Calculated properties

At the DFT-r2SCAN level, hexagonal TiCoGe in P-62m (remark: doubtful: it includes the strain energy of another functional's geometry) shows a formation energy of -0.57 eV/atom.

At the PBE+D3(BJ) level, a sheet of BiSb3STe5 in Cm (1 layer) (remark: doubtful) shows an electron affinity of 3.96 eV.

According to DFT-PBEsol, an orthorhombic CoFe(001) slab in Imma (film 4.0 angstroms in thickness) has a magnetic moment of 2.23 μB/atom.

At the DFT-PBE level, a sheet of Ga6Te3Se2S (remark: doubtful) shows an ionization potential of 5.57 eV.

At the DFT-PBE level, a neutral Al vacancy (site 2 of 3) in InAl3O6 in R3 (40-atom cell) shows a net spin moment of the cell of 3 μB and a largest spin moment on one atom of 0.322 μB.

According to DFT-r2SCAN, a tetragonal Zr2SnSiO8(100) slab in I-4m2 (film 10.2 angstroms in thickness) (remark: doubtful: it includes the strain energy of another functional's geometry) has a surface energy of 0.81 J/m2.

According to DFT (LDA), a B20 CoSi(001) slab in P213 (film 8.8 angstroms in thickness) (remark: doubtful: it includes the strain energy of another functional's geometry) has a surface energy of 2.37 J/m2.

At the DFT-PBE level, the neutral Se vacancy in rhombohedral NaLaOSe in R3m (28-atom supercell, referenced to the pure elements) shows a formation energy of 3.52 eV.

According to DFT (LDA), a sheet of ScSbSe2Te in R3m (1 layer) (remark: doubtful) has an ionization potential of 6.24 eV.

At the DFT-PBE level, an α-cristobalite-like CO2(001) slab (film 8.5 angstroms in thickness) shows a mean distance to the nearest neighbour of 1.332 Å, a distance between the film's outermost nuclei of 8.529 Å and a shortest distance between two atoms of 1.185 Å.

According to rSCAN, the neutral Ge vacancy (site 1 of 6) in trigonal SnSi5Ge6 in P3m1 (supercell of 36 atoms) (remark: doubtful: the moment doesn't fit the electron count, so bands are partly filled on this k-mesh) has a net spin moment of the cell of 0.702 μB and a largest spin moment on one atom of 0.092 μB.

According to DFT-PBE, a rhombohedral CoAg(11-20) slab in R-3m (film 6.8 angstroms in thickness) has a mean distance to the nearest neighbour of 2.509 Å, a distance between the film's outermost nuclei of 5.745 Å and a shortest distance between two atoms of 2.270 Å.

According to PET-OMAD-S (machine-learned potential), monoclinic Ga2AsP in Cm has a formation energy of -0.35 eV/atom.

According to RPBE+D3, a neutral Ge vacancy (site 3 of 3) in Ge3Si3N8 in Pm (28-atom cell) has a net spin moment of the cell of 4.003 μB and a largest spin moment on one atom of 0.674 μB.

According to DFT (LDA), LiSc in C2/m has a density of states within about 0.4 eV of the Fermi level of 1.303 states/eV per atom and an energy of mixing from Sc and Li in the P63/mmc structure of 218.2 meV/atom.

According to DFT-PBEsol, a neutral O vacancy (next to 2 Al, 1 Ga and 1 Mg) in MgGaAlO4 in Imma (28-atom cell) has a theoretical widest gap near the Fermi level of 2.254 eV and a theoretical gap between filled and empty levels of 2.254 eV.

According to DFT-PBEsol, an orthorhombic NiCuZn2(110) slab in Pmmm (film 8.4 angstroms in thickness) has a surface energy of 1.46 J/m2.

According to vdW-DF, Si-site Al (4-fold site) in spinel Si3N4 (1 out of 12) (remark: doubtful: it includes the strain energy of another functional's geometry) has a substitution energy of 0.71 eV.

According to PET-OMat-S (machine-learned potential), Hg2Zn3Te3Se2 in Cm has a volume of 30.0 Å³/atom.

According to HSE06@PBE, trigonal Hf2ZrS6 in P-3m1 has a theoretical widest gap near the Fermi level of 1.662 eV and a theoretical gap between filled and empty levels of 1.662 eV.

At the DFT (LDA) level, Nb2W2SSe7 in P3m1 shows a density of states within about 0.4 eV of the Fermi level of 0.393 states/eV per atom.

According to MACE-MPA-0 (machine-learned potential), the (010) surface of ZrTi5N6 in C2/m (9.2 Å film) has a surface energy of 2.60 J/m2.

At the EAM (force field) level, tetragonal Pt2Co2Cu11Ni in I4/mmm shows a volume of 11.6 Å³/atom.

According to DFT-PBEsol, a tetragonal ZrNi4As2(001) slab in P42/mnm (film 9.3 angstroms in thickness) has a surface energy of 1.89 J/m2.